Calculated properties

1. NbMoN (P4/nmm), (100) surface, 7.7 Å film: DFT (r2SCAN) specific surface energy 3.3 J/m^2
2. SrPSe3(1 1 0) surface (#14), 9.2 Å film: vdW-DF3-opt1 (remark: doubtful: it includes the strain energy of another functional's geometry) specific surface energy 0.6 J/m^2
3. PtHg (P4/mmm), (110) surface, 8.4 Å film: hybrid DFT (HSE06) (remark: doubtful: it includes the strain energy of another functional's geometry) specific surface energy 1.0 J/m^2
4. CrSc2F8(1 1 0) surface (#12), 5.1 Å film: r²SCAN+rVV10 specific surface energy 0.7 J/m^2